Simulation summary

WSi2 (I4/mmm), dissolved Os, rich limits set by the pure elements or spontaneous vacancies, ignoring other compounds by optB86b-vdW on r²SCAN geometries (remark: not checked against measurements; may not be converged with the cell's size; this route is in doubt) -> equilibrium E_a for interstitial diffusion from the ground-state site, W-rich 7.89 eV, equilibrium E_a for interstitial diffusion from the ground-state site, Si-rich 8.81 eV
CoSi (P213), S trapped at a vacancy of Si, S next to 7 Co and 6 Si by r2SCAN -> shortest S-Co interatomic distance 2.23 angstrom, shortest S-Si interatomic distance 2.78 angstrom, d(S–V_Si) with the vacancy at the nearest ideal Si site 0.05 angstrom
[Zr(H3SiO4)2(OH)3(H2O)]⁻ anion in water, octahedral, singlet, ligand bound by 2 O, protonated at O ×6; ligand, in any protonation state: silicate by B3LYP-D4/C-PCM with 12 explicit outer waters -> mean coordination bond length ⟨Zr–O_lig⟩ 2.091 angstrom, average Zr–OH bond length 2.085 angstrom, average Zr–O_w bond distance 2.363 angstrom, n_HB donated to outer-shell waters 7, number of solute–outer water hydrogen bonds with the solute as acceptor 9
adsorbed AlF on the (100) surface of iridium, 1.19 nm² cell by rev-vdW-DF2 -> Φ(θ = 8.4 nm⁻²) 5.67 eV, average net Bader charge on each adsorbate at 8.4 nm^-2 1.32 e, Φ(θ = 10.1 nm⁻²) 6.11 eV, average net Bader charge on each adsorbate at 10.1 nm^-2 1.34 e, Φ(θ = 11.8 nm⁻²) 5.62 eV, average net Bader charge on each adsorbate at 11.8 nm^-2 1.35 e
AlTi2C (No. 194), nitrogen trapped by the aluminum vacancy, N next to 2 Al and 2 Ti by r2SCAN -> shortest N-Al interatomic distance 1.95 angstrom, shortest N-Ti interatomic distance 2.07 angstrom, d(N–V_Al) with the vacancy at the nearest ideal Al site 1.66 angstrom
4H-carborundum (No. 186), boron–carbon defect pair (BSi–CSi), 4H polytype, charge 0, spin 1/2, on the quasi-cubic site of Si and the quasi-cubic site of Si, about C1 symmetry, nucleus: C with 1 C at 1.57 Å and 2 Si at 1.90 to 1.92 Å, with the most spin by DD-PBE0 on HSE06 geometries -> carbon-13 contact hyperfine coupling 85.1 MHz, anisotropic ¹³C HFC A_aniso (A∥ = A_iso + 2A_aniso) 59.4 MHz, spin-up minus spin-down electron count in the atom's Voronoi cell 0.647 electrons
CHCHCHCCH(ads) → CHCHCH(ads) + CHC(ads) on NiAl(100) with Al termination by RPBE//rev-vdW-DF2 -> intrinsic activation energy of the surface step, from the adsorbed reactant 1.62 eV
α-quartz germanium oxide (No. 152), silicon–silicon defect pair (SiGe–SiGe), charge 0, C1 symmetry, local vibrational mode: the 13th highest of 16, in a phonon gap by r2SCAN -> KE(O)/KE(mode) for O at 1.62 Å from defect Si (higher ratio of 2 such atoms) 0.23, fractional contribution to the mode's kinetic energy from the largest contributor of 4 oxygen atoms 1.63 Å from the defect's silicon 0.15, kinetic energy distribution (KED) fraction for the 2nd most contributing of 4 O atoms located 1.63 Å from the defect Si 0.14, mode kinetic energy fraction on O at 1.62 Å from the defect Si atom (lower value of 2 such neighbors) 0.10, proportion of the vibrational mode's kinetic energy carried by an O neighbour 1.63 Å away from the Si of the defect (3rd greatest share of 4 such neighbours) 0.09, mode kinetic energy fraction on the second of the defect's two Si atoms 0.09
gas-phase protonolysis of MeCpPtMe3 by HCl, giving Pt(CH3)3Cl and MeCpH, MeCpH: 1-methylcyclopentadiene by ωB97M-V//ωB97X-D3(BJ) (remark: this method missed its lab check on transition metals' reaction enthalpies) -> reaction Gibbs energy Δ_rG at 200 °C and 1 bar 26.3 kJ/mol, reaction Gibbs energy Δ_rG at 300 °C and 1 bar 21.3 kJ/mol, reaction Gibbs energy Δ_rG at 400 °C and 1 bar 16.4 kJ/mol
pristine Co(0001), surface Co atom (bonded to 9 Co, and to B and Cl of the adsorbate; 0.1 Å above the adsorbate-free surface's top heavy atom; one of 3 alike) beside intact adsorbed BCl3, coverage 1.19 per nm² by r²SCAN+rVV10 (remark: at best metastable, as a reacted form is lower) -> shortest Co-Co bond distance 2.44 angstrom, longest Co-Co bond distance 2.50 angstrom, Co–B bond length to the adsorbate 2.23 angstrom, Co–Cl bond length to the adsorbate 2.39 angstrom
alpha-aluminium oxide, magnesium–nitrogen defect pair (MgAl–NO), charge +2, atom: Mg with 5 O at 1.87 to 2.13 Å and 1 N at 2.13 Å, part of the defect by PBEsol ΔSCF on r²SCAN geometries (remark: such values missed their lab check, which had only other elements; the frozen core may make Mg's shifts 10 to 20% too large) -> Mg 2p binding energy minus that of magnesium substituting for aluminum in charge state -1 1.73 eV
the gas-phase dissociative ionization e⁻ + Y(NH2)(NMe2)2 → Y(NMe2)2⁺ + NH2 + 2 e⁻ by B2GP-PLYP-D3(BJ)//ωB97X-D3(BJ) (remark: not checked against measurements) -> thermochemical onset at 0 K 9.28 eV
InAlP2 in the P-4m2 structure with 6.25% substitution of Al by Mg (6.8×10²⁰ cm⁻³), ordered alloy, periodic array of neutral dopants, at the undoped r2SCAN lattice, no spin-orbit coupling by LAK on r²SCAN geometries (remark: the same calculation in HSE06 missed its lab check) -> m_opt,c of the pristine host under rigid-band hole doping to the same carrier concentration 0.775 m₀, conductivity effective mass perpendicular to c for the undoped host with rigid bands at the same hole concentration 0.668 m₀
bare Ru(0001) surface, band of the symmetric W-F stretch of F bonded to Ru and W (one mode per cell) at the reacting site after the step WF6 → WF5* + F*, 1.0 nm² cell by PBEsol (remark: such values missed their lab check in r2SCAN+rVV10; the product may have lower forms) -> harmonic wavenumber 523 cm-1
bare α-quartz SiO2(0001), closed by siloxane bridges, band of the C-C stretch of CH3 bonded to C (mixed with the N-C stretch of CH2 bonded to C and N; 3 modes per cell) at the reacting site after the step Hf(NEtMe)4 → Hf(NEtMe)3* + NEtMe*, 1.4 nm² cell by r²SCAN+rVV10 (remark: not checked against measurements; the product may have lower forms) -> infrared intensity per cell for polarization perpendicular to the surface 80 km/mol
the reactant complex of the gas-phase protolysis W((CH3)3CN)2(N(CH3)2)2 + CH3OH → W((CH3)3CN)2(N(CH3)2)(CH3O) + HN(CH3)2, singlet by PW6B95-D3(BJ)//ωB97X-D3(BJ) (remark: not checked against measurements) -> enthalpy change from the free reactants at 298 K -26.0 kJ/mol